First-principles data

When Cl6 Mg1 Na1 Sc1 [P-31c, no. 163] is calculated with r2SCAN+rVV10, the electric field gradient V$_{zz}$ at Na is -0.089 ×10²¹ V/m², the EFG asymmetry parameter η at the Na site is 0.00, the magnitude of the Na quadrupole coupling constant is 0.223 MHz, the highest Na NQR frequency is 0.111 MHz, the electric field gradient V$_{zz}$ at Mg is 0.045 ×10²¹ V/m² and the EFG asymmetry parameter η at the Mg site is 0.00.

We ran r2SCAN meta-GGA on Al1 Mo1 V2 [P4/mmm, no. 123] and found that its σ$_{abs}$/V for a small spherical nanoparticle in water at λ = 400–700 nm is 10 μm²/μm³ and its σ$_{abs}$/V for a small spherical nanoparticle in water at λ = 700–1350 nm is 2.7 μm²/μm³.

In the lab, In2Se3 (phase not stated) shows a smallest direct gap of 1.42 eV (direct). In the lab, In2Se3 (α) shows a band gap of 1.2 eV. We ran HSE06 hybrid DFT on indium(III) selenide [R-3c, no. 167] and found that its calculated E$_{g}$^dir is 0.34 eV, its calculated E$_{gap}$ with SO coupling is 0.08 eV and its calculated direct band gap with SOC is 0.27 eV.

We ran r2SCAN meta-GGA on Mg1 N4 Nb1 Sc2 [P2/m, no. 10] and found that its real part ε$_{1}$ of the complex permittivity for 633 nm light is 3.9 and its ε″(633 nm) is 1.8.

We ran r2SCAN+U on Cl2 F1 K1 Mn1 [P4/mmm, no. 123] and found that its separation of the two highest valence bands in the VBM spin channel is 0.31 eV.

When K4 Se6 Si1 Sn1 [P1, no. 1] is calculated with r2SCAN+rVV10, the ⟨q$_{Bader}$⟩(K) is 0.82 e, the ⟨q$_{Bader}$⟩(Sn) is 1.25 e, the ⟨q$_{Bader}$⟩(Si) is 2.19 e and the ⟨q$_{Bader}$⟩(Se) is -1.12 e.

When Ca4 Nb2 O9 [P-1, no. 2] is calculated with r2SCAN+SOC, the spin-splitting energy ΔE (VB) is 0.00 meV, the VB spin-splitting coefficient α is 0.00 eV Å, the conduction-band spin splitting is 0.00 meV and the k-linear conduction-band spin-splitting coefficient is 0.00 eV Å.

When Mg2 Pt1 Sn2 [C2/m, no. 12] is calculated with r2SCAN meta-GGA, the interband ε$_{2}$ at 3 eV is 16 and the interband ε$_{2}$ at 5 eV is 6.1.

We ran r2SCAN meta-GGA on Rh5 U1 Zn2 [I4/mmm, no. 139] and found that its magnetization M is 0.06 μB/atom.

We ran r2SCAN meta-GGA on recoil-free γ-ray resonance absorption by tin-119 in Ca2 Ge3 Sn1 Zn4 [P-4m2, no. 115] and found that its δ(Sn) relative to CaSnO$_{3}$ or SnO$_{2}$ is 2.09 mm/s, its QS(Sn) is 1.22 mm/s, its electric field gradient V$_{zz}$ at Sn is -14.7 ×10²¹ V/m² and its EFG asymmetry parameter η at the Sn site is 0.00.

When CaScAu4Zn2 [R-3m] is calculated with r2SCAN meta-GGA, the reflectivity (450 nm) is 59 %, the reflectivity (550 nm) is 63 %, the reflectivity (633 nm) is 69 % and the reflectivity (650 nm) is 71 %.

We ran r2SCAN meta-GGA on Al3 Fe1 Sc2 [P6$_{3}$/mmc, no. 194] and found that its electric field gradient V$_{zz}$ at Al is -1.63 ×10²¹ V/m², its EFG asymmetry parameter η at the Al site is 0.04, its magnitude of the Al quadrupole coupling constant is 5.79 MHz and its highest Al NQR frequency is 1.74 MHz.

When Nb2RuPd [P4/mmm] is calculated with r2SCAN meta-GGA, the reflectivity (450 nm) is 61 %, the reflectivity (550 nm) is 64 %, the reflectivity (633 nm) is 64 % and the reflectivity (650 nm) is 63 %.

We ran r2SCAN+U on F14 K5 V3 [Cccm, no. 66] and found that its volume is 15.3 Å3/atom.

When K2 Mn1 Te6 Zr2 [C2/m, no. 12] is calculated with HSE06 hybrid DFT, the calculated E$_{g}$ is 0.93 eV.

We ran r2SCAN meta-GGA on Fe2 Ni1 Se4 [C2/m, no. 12] and found that its G-modulus is 29.2 GPa, its Young's modulus (Y) is 73.8 GPa, its Poisson's ratio (μ) is 0.26, its ρ is 6.32 g/cc, its modulus of hydrostatic compression is 49.2 GPa and its universal anisotropy index (5G_V/G$_{R}$ + K$_{V}$/K$_{R}$ − 6) is 0.50.

We ran r2SCAN meta-GGA on recoil-free γ-ray resonance absorption by tin-119 in Ni1 Sn8 Y4 [Pmm2, no. 25] and found that its site-averaged isomer shift δ$_{IS}$ (CaSnO$_{3}$ or SnO$_{2}$ reference) is 2.07 mm/s.

We ran r2SCAN meta-GGA on Ac3 Hf1 O8 Rb3 [R-3m, no. 166] and found that its electric field gradient V$_{zz}$ at Hf is 17.8 ×10²¹ V/m², its EFG asymmetry parameter η at the Hf site is 0.00, its magnitude of the Hf quadrupole coupling constant is 1454 MHz and its highest Hf NQR frequency is 312 MHz.

We ran r2SCAN meta-GGA on B2 Co5 In1 Mg2 [P4/mbm, no. 127] (remark: metallic, and in good metals electrons carry most of the heat) and found that its Pugh's ductility index (B/G) is 1.77, its speed of longitudinal sound waves is 6.03 km/s, its transverse acoustic velocity is 3.42 km/s, its average sound speed v$_{avg}$ is 3.81 km/s, its Θ$_{D}$ is 502 K and its minimum lattice contribution to the thermal conductivity is 1.4 W/mK.

We ran r2SCAN meta-GGA on Zr2TiPd4P4 [Pm] and found that its electronic DOS at the Fermi energy is 0.12 per eV per atom.

We ran r2SCAN meta-GGA on Cs1 F4 K1 Tl2 [P2/m, no. 10] and found that its nearest-neighbour K–F distance is 2.75 angstrom, its nearest-neighbour Tl–F distance is 2.75 angstrom and its nearest-neighbour Cs–F distance is 2.88 angstrom.

We ran r2SCAN meta-GGA on Ca3 Si1 [Pnma, no. 62] and found that its single-crystal elastic constant C11 is 37.7 GPa, its single-crystal elastic constant C12 is 17.8 GPa, its single-crystal elastic constant C13 is 21.0 GPa, its single-crystal elastic constant C22 is 47.2 GPa, its single-crystal elastic constant C23 is 18.5 GPa and its single-crystal elastic constant C33 is 42.5 GPa.

When C$_{22}$H$_{42}$N$_{4}$NiO$_{6}$ [P-1, no. 2] is calculated with r2SCAN+rVV10, the electric field gradient V$_{zz}$ at Ni is 7.73 ×10²¹ V/m², the EFG asymmetry parameter η at the Ni site is 0.13, the magnitude of the Ni quadrupole coupling constant is 30.3 MHz and the highest Ni NQR frequency is 15.2 MHz.

We ran r2SCAN meta-GGA on Al2 Au8 Zn1 [C2/m, no. 12] and found that its interband ε$_{2}$ at 3 eV is 7.3 and its interband ε$_{2}$ at 5 eV is 4.8.